Calculated properties

According to DFT-r2SCAN, Ra2MgB6O12 (space group R-3) has an average atomic basin volume of radium from Bader analysis of 26.9 Å3, an average atomic basin volume of magnesium from Bader analysis of 4.9 Å3, an average atomic basin volume of boron from Bader analysis of 1.6 Å3 and an average atomic basin volume of oxygen from Bader analysis of 15.2 Å3.
At the r²SCAN+rVV10 level, Na<sub>2</sub>AgCaBr<sub>5</sub> (space group Cmc2<sub>1</sub>) shows a n(Ag 4d) per atom summed over filled states of 9.9, a DOS-weighted average of E − E<sub>VBM</sub> over occupied Ag 4d states of -1.94 eV, a n(Br 4p) per atom summed over filled states of 5.7 and a DOS-weighted average of E − E<sub>VBM</sub> over occupied Br 4p states of -1.94 eV.
At the DFT-r2SCAN level, Ho2Ti3Si4 (space group P41212) shows an elastic shear modulus of 86.0 GPa, an E-modulus of 208 GPa, a negative ratio of transverse to axial strain of 0.21, a D<sub>calc</sub> of 6.11 g/cm^3, a bulk modulus under hydrostatic loading of 121 GPa and a Ranganathan–Ostoja-Starzewski anisotropy index of 0.12.
At the DFT-r2SCAN level, BaMg<sub>3</sub>Pt<sub>2</sub> (space group C2/m) shows an average net Bader charge per Ba atom of 1.25 e, an average net Bader charge per Mg atom of 1.45 e and an average net Bader charge per Pt atom of -2.80 e.